Calculated properties

1. Ba4SbI5 (Immm, no. 71): r2SCAN+rVV10 (remark: the crystal is unstable) energy required to release solid I 2.60 eV atom⁻¹
2. AlSbI6 (C2/m, no. 12): r2SCAN+rVV10 energy required to release solid I 0.48 eV atom⁻¹, first-step mass loss due to I release 41.8 %
3. LaTeI (Pnma, no. 62): r2SCAN+D4 (remark: the crystal is unstable) energy required to release solid I 1.60 eV atom⁻¹